Computed values

Compound & Symmetry & Case & Theory & Remark & Result \\
\hline
anatase titanium(IV) oxide & I4_1/amd, tetragonal & Cu substitutional on Ti (Cu_Ti), spin state with total moment 5 μB for defect charge +2 and 4 μB for defect charge +1 & HSE06 hybrid DFT & the same atoms are lower as another defect & configuration-coordinate difference ΔQ between the q = +2 and q = +1 equilibrium geometries 2.48 amu^½ Å; ΔR_max between charge states +2 and +1 0.20 Å \\
amorphous InGaZnO4 with a surface OH density of 6.9 nm⁻² & - & reaction O-H* + InEt3 → O-InEt2* + C2H6 (first ligand exchange), A_cell = 1.16 nm² & r²SCAN+rVV10 & one patch of a glass that a learned potential made & ΔE_ZPE for the forward barrier from the adsorbed state -0.12 eV; zero-point energy of the transition state relative to that of the isolated reactants -0.11 eV; ΔZPE_ads (pre-reaction state) 0.00 eV; ZPE contribution to ΔE_rxn (separated products relative to separated reactants) 0.03 eV \\
pristine Ir(111) & - & band of the antisymmetric N-C stretch of CH3 bonded to N (mixed with the rock of CH3 bonded to N; the 3rd highest in wavenumber of 3 such; 3 modes per cell) at the reacting site after the step Ti(NMe2)4 → Ti(NMe2)3* + NMe2*, 1.0 nm² per periodic cell & r²SCAN+rVV10 & such values missed their lab check in r2SCAN+rVV10; the product may have lower forms & minimum harmonic wavenumber among the band's modes 1014 1/cm; maximum harmonic wavenumber among the band's modes 1032 1/cm \\
reaction Al(CH3CH(CH2)CH3)2(acac)* → Al(CH3CH(CH2)CH3)(acac)* + CH3CH(CH2)CH3* on Al/Cu-terminated θ-CuAl2(101) & - & acac: acetylacetonate & harmonic transition-state theory on RPBE//rev-vdW-DF2 & the reactant is unbound in this method, so this means little & log10(k_1/s⁻¹), forward step, T = 200 °C 6.8; log10(k_1/s⁻¹), forward step, T = 300 °C 7.9; log10(k_1/s⁻¹), forward step, T = 400 °C 8.6 \\
N/NiSi(010) (coverage 7.1 atoms nm⁻², clean starting surface, Pnma cell with b shortest) & - & reaction 1/2 N2(g) → N(surface), 1.13 nm² slab cell & r²SCAN+rVV10 & not checked against measurements; a rebuilt layer, which a real surface needn't reach; the starting surface has a lower form & integral reaction energy at this coverage, averaged from zero coverage -1.21 eV; mean energy of reaction for raising the coverage from 3.5 per nm² to this value -1.18 eV \\
wurtzite ZnO & P63mc & Na on Zn's site next to S on O's site, charge 0, spin 1/2, about C3v symmetry, nucleus: O with 4 Zn at 1.96 to 1.98 Å, 3.21 Å from the atom with the most spin, mean of 3 alike & r²SCAN on HSE06 geometries & this charge is never the stable one; in a test radical the isotropic part was over 25% off the all-electron value & isotropic hyperfine interaction with the oxygen-17 nucleus -8.05 MHz; electron–nuclear dipolar coupling constant T for ¹⁷O (A∥ = A_iso + 2T) -7.92 MHz \\
crystalline SnF4 & I4/mmm & etch reaction SnF4(s) + 2 CH3CN(g) → SnF4(CH3CN)2(g) & ωB97M-V//r²SCAN+rVV10 & only r2SCAN+rVV10 has a lab check's verdict & ΔE_rxn per atom removed (overall reaction) 0.65 eV \\
wurtzite AlN & P63mc & B on Al's site next to Sc on Al's site, in its lowest form at each charge & HSE06 hybrid DFT & not checked against measurements & lowest principal value of the force dipole tensor at defect charge q = +1, Fermi level at the top of the valence band (positive when it dilates the crystal) -3.4 eV; intermediate principal component of the defect elastic dipole in charge state +1, Fermi energy at the valence-band maximum, positive for a defect that expands the host 3.8 eV; largest elastic dipole eigenvalue at charge +1, Fermi energy at the valence-band maximum (positive if the lattice expands) 9.5 eV \\
clean Si(100) surface with the p(2×2) buckled-dimer reconstruction & - & one impact of a neutral 50 eV Ar atom, incident at 75° from the normal, on a line that passes 0.90 Å from Si at the top and 1.96 Å from Si 0.7 Å below the top, slab at 0 K & r2SCAN meta-GGA & not checked against measurements; one trajectory, not a mean; too near zero to tell its sign & energy of the relaxed post-impact slab and all outgoing species at rest, relative to the initial slab plus the isolated projectile 0.21 eV \\
ordered Hf0.5Zr0.5O2 & Pc, monoclinic & Si substitutional on Hf complexed with a W substitutional on Hf (Si_Hf–W_Hf), polar orthorhombic phase, Hf and Zr in alternate (001) planes, charge +2, C1 symmetry, local vibrational mode: the 2nd highest of 3 found about its light atoms, mainly a stretch of O-Si & r2SCAN meta-GGA & its lab check passed, but had no case like this & ²⁸Si→³⁰Si isotope shift of the harmonic frequency for the defect's Si atom -6.7 1/cm; ¹⁶O → ¹⁸O isotope shift of the harmonic frequency for an O atom 1.65 Å from the defect Si atom -28.0 1/cm \\
gaseous AlCl(AsH3) & - & name: (arsine)chloroaluminium & binary-encounter-Bethe (BEB) theory on G0W0 levels//ωB97X-D3(BJ) & this method missed its lab check & peak electron-impact total ionization cross section (TICS) 13.0 Å² \\
antipolar o-Hf0.5Zr0.5O2 (Pbca) with 6.25% Mg cation substitution compensated by 3.12% vacancies on the O sublattice & - & 0% biaxial strain relative to the polar phase's (111) plane, lowest-energy orientation for this phase, one Hf15Zr15Mg2O62 SQS cell & DFT (PBEsol) & not checked against measurements & energy relative to the polar o-phase (Pca2_1) film -10.8 meV per formula unit \\
an extra Ir atom in amorphous LaAlO3 & - & Fermi level at mid-gap & HSE06 on r²SCAN geometries & not checked against measurements; a learned potential made the glass & equilibrium charge state 1 e \\
amorphous In-Ga-Zn oxide (In:Ga:Zn = 10:1:1) & - & In atom (bonded to 6 O; 3.19 Å from the defect) at interstitial H (charge +1; as a hydroxyl; nearest metals In at 2.7 Å, In at 2.7 Å, In at 2.7 Å, In at 3.2 Å and In at 3.2 Å) & LAK on r²SCAN geometries & such values missed their lab check, which had only other elements; a learned potential made the glass; the structure isn't a minimum in HSE06 & ¹¹⁵In quadrupolar coupling constant C_Q -104 MHz \\
second intermediate in the aqueous cleavage of the Si-N bond of Si(CH3)(NH2)2-NHSiH3 (a cluster model of SiCN) by HF with HCl & - & 3 further explicit waters, etchant at 1 mol/L, its parts already together, associative path; at this point: adduct & ωB97M-V/SMD//B3LYP-D4 & - & Wiberg index of the scissile Si–N bond to the leaving group 0.70; IAO partial charge of the central Si 1.71 e; IAO-derived partial atomic charge on the N being displaced -1.14 e; Wiberg index of the Si–F bond just formed 0.47 \\
aluminium antimonide & F-43m, cubic & Zn_Al at the Al core of the 30° Shockley partial dislocation, Burgers vector 1/6⟨112⟩, line along ⟨110⟩, glide plane (111), core structure: glide set, with its core atoms paired along the line, one defect per 17.5 Å of line & r2SCAN meta-GGA & - & distance between Zn and its closest neighboring atom at the core, charge -1 2.66 Å; Löwdin Q(Zn), core site, charge state -1 1.16 e; distance r from the core center, most stable site, charge state -1 3.8 Å; excess Voronoi volume of its most stable site in the clean dislocation core, for charge state -1 4.5 % \\
aqueous cleavage of the B-N bond of B(NH2)2-NHB(NH2)2 (a cluster model of boron nitride) by water, assisted by H3PO4 & - & associative pathway, 3 additional explicit waters, etchant concentration 1 mol/L & ωB97M-V/SMD//B3LYP-D4 & this method missed its lab check & IM3 adduct electronic energy (vs. free reactants) -143.0 kJ/mol; TS4 (3-fold H transfer) ΔE_el vs. infinitely separated reactants -63.5 kJ/mol; electronic energy ΔE of the fourth reaction intermediate (adduct) referenced to infinitely separated reactants -121.7 kJ/mol; electronic energy of TS5 (B–N bond cleavage) relative to the separated reactants -74.6 kJ/mol; electronic energy of the exit-channel complex relative to the separated-reactant asymptote -164.5 kJ/mol \\
amorphous In-Ga-Zn-O (In:Ga:Zn = 3:2:1) & - & 36 In atoms, pristine, quenched model 5 & r²SCAN with semicore states & such values missed their lab check, which had only other elements; a learned potential made the glass & all-site mean magnitude of C_Q (e²qQ/h) for ¹¹⁵In 236 MHz; average magnitude of C_Q(¹¹⁵In) for the 3 In atoms bonded to 4 O 281 MHz; average magnitude of C_Q(¹¹⁵In) for the 7 In atoms bonded to 5 O 288 MHz; average magnitude of C_Q(¹¹⁵In) for the 26 In atoms bonded to 6 O 217 MHz \\
α-cristobalite SiO2(101) with 4.9 single silanols per nm² & - & reaction Ga-O-H* + SiMe3(NMe2) → Ga-O-SiMe3* + HNMe2 (next cycle's ligand exchange; following O-H* + GaMe3 → O-GaMe2* + CH4 and then O-GaMe2* + H2O → O-GaMe(OH)* + CH4 and then O-GaMe(OH)* + H2O → O-Ga(OH)2* + CH4; the grafted Ga is bonded to one O and one OH of the surface), 1.63 nm² cell & r²SCAN+rVV10 & not checked against measurements; the starting surface has a lower form & reaction energy from separated reactants to separated products -0.74 eV; reaction energy at the best site found, after byproduct desorption and relative to the separated reactants -0.92 eV; net energy change for adsorption plus surface reaction, starting from separated reactants and excluding product desorption -1.14 eV; energy required to desorb the gaseous product 0.40 eV \\
TiI4* → TiI3* + I* step on Al-terminated Al3Ti(110) at a CH3CH(CH2)CH3 precoverage of 3.6 nm⁻² & - & slab cell with a surface area of 1.4 nm² & optB88-vdW//rev-vdW-DF2 & the same calculation in rev-vdW-DF2 missed its lab check on clean surfaces' barriers; it may split as it lands & E_a from the adsorbed reactant 0.98 eV \\
amorphous In-Ga-Zn-O (In:Ga:Zn = 2:1:3) & - & O atom (neighbours Ga at 1.84 Å (which has 4 O), In at 2.13 Å (5 O), In at 2.15 Å (5 O); 2.36 Å from the defect) at an O vacancy (charge 0; the missing O was bonded to 1 In, 1 Ga and 2 Zn; nearest metals Zn at 1.6 Å, Zn at 1.6 Å, In at 2.0 Å, Ga at 2.3 Å and Zn at 3.3 Å) & LAK with a full core hole on r²SCAN geometries & such values missed their lab check; a learned potential made the glass & O K-edge onset energy relative to that of the same atom in the defect-free cell -0.34 eV; centre-of-gravity shift of the O K-edge absorption spectrum with respect to the same atom in the defect-free cell -0.29 eV \\
H interstitial near the Ge(110) interface with GeO2 & - & 1.8 Å into the amorphous GeO2 from interface 2, bonded to 1 O at charge +1, bonded to 1 O at charge -1, Fermi level at the VBM of Ge, against H2 molecules & HISS & one site in one model; the H stays a proton, with its electrons on the stack's own atoms; not checked against measurements & formation energy for a defect charge of 0 0.80 eV; formation energy for a defect charge of -1 1.57 eV \\
zinc-blende GaP & F-43m & Zn on Ga's site next to interstitial H, charge -1, spin 1/2, about Cs symmetry, nucleus: Ga with 4 P at 2.34 to 2.37 Å and 1 H at 2.54 Å, 3.85 Å from the atom with the most spin, mean of 2 alike & PBEsol on HSE06 geometries & this charge is never the stable one & net unpaired spin inside the atomic Voronoi polyhedron 0.019 electrons \\
the reaction SiH3N(CH3)2* → N(CH3)2* + SiH3* on Si-terminated CoSi2(111) precovered with 5.4 Co per nm² & - & 1.12 nm² cell & optB88-vdW//rev-vdW-DF2 & the same calculation in rev-vdW-DF2 missed its lab check on clean surfaces' barriers; an adsorbed state may be short-lived; it may split as it lands & E_a from the adsorbed reactant 1.39 eV \\